Computed values

crystal; space group; method; result
tetragonal LiRh₂Si₂; P4/mbm, No. 127; DFT (r2SCAN); "crystallographic density Dx 6.68 g/cm³; E_hull (compound itself excluded from the hull) 2 meV/atom; cohesive energy (E_coh) 5.14 eV atom⁻¹; DOS(EF) 0.21 per eV per atom"
CrVO3; R3c; r²SCAN+U; "crystallographic density Dx 5.05 g/cm³; E_hull (compound itself excluded from the hull) 8 meV/atom"